Within DFT-r2SCAN, SrGa2Ge2O8 [P21/c] is found to have a heat of formation of -2.21 eV atom⁻¹.

Within phonons alone in r2SCAN, at 300 K, NaCaAu4 [F-43m] is found to have an electron mean free path λ at room temperature (r2SCAN) of 10.1 nm.